Simulation summary

cadmium tin tungsten oxide (CdSnWO6) (P4_2nm), neutral V_Cd, 36 atoms per supercell
functional: DFT (r2SCAN)
net spin moment of the cell: 1.997 μB
largest spin moment on one atom: 0.511 μB